Calculations on Zr10Ga3Sb3 (zirconium gallium antimonide) in P-62m with DFT (r2SCAN) yield an atomic volume of 21.4 Å3/atom.
Calculations on GdZnInSe3 (gadolinium zinc indium selenide) in Cmcm with r2SCAN+rVV10 yield an atomic volume of 26.5 Å3/atom.
Calculations on Ca5As2OS in Cmc21 with DFT (r2SCAN) yield an atomic volume of 23.2 Å3/atom.
Calculations on BrRb3Te in Pnma with r2SCAN+rVV10 yield an atomic volume of 41.3 Å3/atom.
With r2SCAN+U, we obtain for CoO24P6V5 in P1 an atomic volume of 11.9 Å3/atom.
With DFT (r2SCAN), we obtain for YNbRu2 in Fm-3m an atomic volume of 17.3 Å3/atom.
With DFT (r2SCAN), we obtain for Rb3K3ZnF8 (rubidium potassium zinc fluoride) in R-3m an atomic volume of 20.3 Å3/atom.
Calculations on KPaPuS4 (potassium protactinium plutonium sulfide) in Imma with r2SCAN+rVV10 yield an atomic volume of 30.5 Å3/atom.
Calculations on Cu3ZnF7 (copper zinc fluoride) in R3m with DFT (r2SCAN) yield an atomic volume of 13.9 Å3/atom.
Calculations on RaPb2S3 (radium lead sulfide) in Immm with r2SCAN+rVV10 yield an atomic volume of 29.3 Å3/atom.
With DFT (r2SCAN), we obtain for intermetallic ScCoZn11 in C2/m an atomic volume of 14.3 Å3/atom.
With DFT (r2SCAN), we obtain for SrMgPd5P2 in P4/mmm an atomic volume of 16.3 Å3/atom.
With DFT (r2SCAN), we obtain for SbSc5Si2 in I4/mcm an atomic volume of 20.8 Å3/atom.
Calculations on Bi2CuIrO6 in P21/c with DFT (r2SCAN) yield an atomic volume of 12.6 Å3/atom.
With DFT (r2SCAN), we obtain for intermetallic Ti5AuSn3 in Ima2 an atomic volume of 18.6 Å3/atom.
With r2SCAN+rVV10, we obtain for C15H14BrNO in P-1 an atomic volume of 9.6 Å3/atom.